First-principles data

hydroxylated (0001) surface of hexagonal La₂O₃ with 10.0 OH groups per nm², surface O atom (bonded to 3 La, and to Al of the adsorbate; 0.7 Å below the adsorbate-free surface's top heavy atom) beside the adsorbed product of the step O-H* + AlMe2Cl → O-AlMeCl* + CH4, coverage 0.83 per nm²
functional: r²SCAN ΔSCF on r²SCAN+rVV10 geometries
remark: its lab check passed, but had no case like this; one of several forms of this termination; the surface is metastable, as it has a lower form; the product may have lower forms; a little less sure, as it converged slowly
O 1s binding energy (referenced to the vacuum level of the adsorbate-free surface, calibrated to one measured line): 532.91 eV

hydroxylated α-Al2O3(1-102), with 4.1 terminal OH and 4.1 bridging OH per nm², O atom (bonded to C, and to Al of the surface; accepting an H bond from O) of intact adsorbed acetic acid, coverage 0.82 per nm²
functional: r²SCAN ΔSCF on r²SCAN+rVV10 geometries
remark: a bond of the surface opens
O 1s binding energy (referenced to the vacuum level of the adsorbate-free surface, calibrated to one measured line): 536.47 eV
O 1s binding energy shift relative to the substrate peak: 0.65 eV
O 1s initial-state shift vs. the substrate line: 0.17 eV
O 1s final-state shift vs. the substrate line: 0.48 eV

amorphous HfO₂ surface with OH at an areal density of 6.7 nm⁻², surface O atom (bonded to 3 Hf, and to Ti of the adsorbate; 2.7 Å below the adsorbate-free surface's top heavy atom) beside intact adsorbed Ti(OMe)4, coverage 0.84 per nm²
functional: r²SCAN ΔSCF on r²SCAN+rVV10 geometries
remark: its lab check passed, but had no case like this; one small patch, and a learned potential made the glass; a bond of the surface opens
O 1s binding energy (referenced to the vacuum level of the adsorbate-free surface, calibrated to one measured line): 535.23 eV
O 1s binding energy shift relative to the substrate peak: 0.88 eV
O 1s initial-state shift vs. the substrate line: 0.80 eV
O 1s final-state shift vs. the substrate line: 0.08 eV

bare monoclinic-phase ZrO₂ (1̄11) substrate, O atom (bonded to C, and to Zr of the surface) of intact adsorbed EtCOOH, coverage 0.75 per nm²
functional: PBEsol ΔSCF on r²SCAN+rVV10 geometries
remark: its lab check passed, but had no case like this; at best metastable, as a reacted form is lower; a bond of the surface opens
O 1s binding energy (referenced to the vacuum level of the adsorbate-free surface, calibrated to one measured line): 536.28 eV
O 1s binding energy shift relative to the substrate peak: 0.94 eV

amorphous InGaZnO₄ surface with OH at an areal density of 6.9 nm⁻², surface O atom (bonded to Ga and In, and to Hf of the adsorbate; 0.4 Å below the adsorbate-free surface's top heavy atom) beside the adsorbed product of the step O-H* + O-Hf(NEtMe)3* → (O)2Hf(NEtMe)2* + HNEtMe (earlier: Hf(NEtMe)4 binds at O-H and loses NEtMe as HNEtMe), coverage 0.86 per nm²
functional: r²SCAN ΔSCF on r²SCAN+rVV10 geometries
remark: its lab check passed, but had no case like this; one small patch, and a learned potential made the glass; the surface is metastable, as it has a lower form; the product may have lower forms
O 1s binding energy (referenced to the vacuum level of the adsorbate-free surface, calibrated to one measured line): 535.17 eV
O 1s binding energy shift relative to the substrate peak: 0.63 eV
O 1s initial-state shift vs. the substrate line: 0.37 eV
O 1s final-state shift vs. the substrate line: 0.26 eV

TiO₂(110) (rutile, clean surface), surface O atom (bonded to Ti, and to Mo of the adsorbate; 0.7 Å above the adsorbate-free surface's top heavy atom) beside reacted MoF6 (split into F4MoO (with O from the slab, on O and Ti) and 2 × F (on Ti)), coverage 0.87 per nm²
functional: r²SCAN ΔSCF on r²SCAN+rVV10 geometries
remark: its lab check passed, but had no case like this; other products may be lower
O 1s binding energy (referenced to the vacuum level of the adsorbate-free surface, calibrated to one measured line): 536.09 eV
O 1s binding energy shift relative to the substrate peak: 0.03 eV
O 1s initial-state shift vs. the substrate line: -0.16 eV
O 1s final-state shift vs. the substrate line: 0.19 eV

(101)-oriented α-cristobalite SiO₂ with a single-silanol surface concentration of 4.9 × 10¹⁴ cm⁻², O atom (in C5H5MgO3; bonded to C and O; accepting an H bond from O; one of 2 alike) of the adsorbed product of the step O-Mg(C5H5)* + O3 → O-Mg(C5H5O3)* (earlier: MgCp2 binds at O-H and loses Cp as CpH), coverage 0.61 per nm²
functional: HSE06 ΔSCF on r²SCAN+rVV10 geometries
remark: its lab check passed, but had no case like this; the product may have lower forms; less sure, as electrons probably drifted into a level that the hole pulls down
O 1s binding energy (referenced to the vacuum level of the adsorbate-free surface, calibrated to one measured line): 538.45 eV
O 1s binding energy shift relative to the substrate peak: 0.50 eV

hydroxylated bixbyite Y₂O₃(111) surface with 3.1 bridging OH groups per nm², surface O atom (bonded to 3 Y, and to Hf of the adsorbate; 0.6 Å below the adsorbate-free surface's top heavy atom; one of 3 alike) beside reacted HfCl4 (split into Cl3Hf (on O and Y) and Cl (on Y)), coverage 0.52 per nm²
functional: r²SCAN ΔSCF on r²SCAN+rVV10 geometries
remark: its lab check passed, but had no case like this; other products may be lower
O 1s binding energy (referenced to the vacuum level of the adsorbate-free surface, calibrated to one measured line): 533.58 eV
O 1s binding energy shift relative to the substrate peak: 0.69 eV
O 1s initial-state shift vs. the substrate line: 0.56 eV
O 1s final-state shift vs. the substrate line: 0.13 eV

bare Al(111), O atom (bonded to 3 Al of the surface) of reacted CO2 (split into O (on Al) and CO (on Al)), coverage 0.91 per nm²
functional: RPBE ΔSCF on r²SCAN+rVV10 geometries
remark: its lab check passed, but had no case like this; other products may be lower
BE(O 1s) relative to the Fermi edge with single-line experimental calibration: 530.82 eV

O-enriched TiN(001)/monoclinic ZrO₂(010)/TiN(001) heterostructure (O excess of 5.5 nm⁻²), added O atom (bonded to 1 Ti at 1.75 Å and 2 Zr at 2.30 to 2.38 Å; 2.5 Å into the monoclinic ZrO2(010) from the electrode's outer plane) at interstitial O (2.5 Å into the monoclinic ZrO2(010) from the electrode's outer plane) in a stack
functional: LAK ΔSCF on r²SCAN geometries
remark: atoms' shifts narrowly missed their lab check; one small model of the interface; includes a wider rearrangement of the stack; atoms move off their sites; the oxide's binding energies are probably too high
O 1s CEBE (zero at E_F, scale calibrated to one measured line): 529.66 eV

bare Cu(111), O atom (bonded to C and Si; one of 2 alike) of intact adsorbed Si(OMe)4, coverage 1.14 per nm²
functional: PBEsol ΔSCF on r²SCAN+rVV10 geometries
remark: its lab check passed, but had no case like this; the hole is probably overscreened in this small cell
BE(O 1s) relative to the Fermi edge with single-line experimental calibration: 533.11 eV

(2×2)-O/Ru(0001) (0.25 ML, hcp hollow), O atom (bonded to C and Hf; one of 2 alike) of intact adsorbed Hf(OtBu)4, coverage 0.57 per nm²
functional: r²SCAN ΔSCF on r²SCAN+rVV10 geometries
remark: its lab check passed, but had no case like this; a bond of the surface opens
BE(O 1s) relative to the Fermi edge with single-line experimental calibration: 530.49 eV

bare Cu2O(111), surface O atom (bonded to 2 Cu, and to Si of the adsorbate; 0.3 Å above the adsorbate-free surface's top heavy atom) beside reacted SiH4 (split into SiH3 (on Cu and O) and H (on Cu)), coverage 0.81 per nm²
functional: r²SCAN ΔSCF on r²SCAN+rVV10 geometries
remark: its lab check passed, but had no case like this; another termination may be more stable; the surface is metastable, as it has a lower form; includes a rearrangement of the slab; other products may be lower
O 1s binding energy (referenced to the vacuum level of the adsorbate-free surface, calibrated to one measured line): 536.21 eV
O 1s binding energy shift relative to the substrate peak: 0.48 eV
O 1s initial-state shift vs. the substrate line: -0.43 eV
O 1s final-state shift vs. the substrate line: 0.91 eV

hydroxylated wurtzite ZnO(0001) (5.6 bridging OH/nm²), O atom (in C9H21O3Ti; bonded to C and Ti; one of 2 alike) of the adsorbed product of the step O-H* + Ti(OiPr)4 → O-Ti(OiPr)3* + iPrOH, coverage 0.92 per nm²
functional: HSE06 ΔSCF on r²SCAN+rVV10 geometries
remark: its lab check passed, but had no case like this; the slab has an unscreened polarization field; the slab's own field lowers the top's lines by roughly 0.2 eV against the substrate's; the product may have lower forms
O 1s binding energy (referenced to the vacuum level of the adsorbate-free surface, calibrated to one measured line): 533.29 eV
O 1s binding energy shift relative to the substrate peak: 0.18 eV

adsorbate-free In₂O₃(111) in the bixbyite structure, surface O atom (bonded to O and 2 In; 1.2 Å below the adsorbate-free surface's top heavy atom) beside reacted F2 (split into 2 × F (on In)), coverage 0.56 per nm²
functional: r²SCAN ΔSCF on r²SCAN+rVV10 geometries
remark: its lab check passed, but had no case like this; other products may be lower; less sure, as electrons probably drifted into a level that the hole pulls down
O 1s binding energy (referenced to the vacuum level of the adsorbate-free surface, calibrated to one measured line): 537.45 eV
O 1s binding energy shift relative to the substrate peak: 2.51 eV
O 1s final-state shift vs. the substrate line: 0.45 eV

TiN(001)/a-HfO₂/TiN(001) stack, O atom (bonded to 3 Hf at 2.04 to 2.13 Å; 2.0 Å from the defect's centre; 3.5 Å into the amorphous HfO2 from the electrode's outer plane) at interstitial H (1.6 Å into the amorphous HfO2 from the electrode's outer plane) in a stack
functional: PBEsol ΔSCF on r²SCAN geometries
remark: atoms' shifts narrowly missed their lab check; one small model of the interface; the stack has a lower, rebuilt form; includes a wider rearrangement of the stack; atoms move off their sites; the oxide's binding energies are probably too high
O 1s CEBE (zero at E_F, scale calibrated to one measured line): 531.06 eV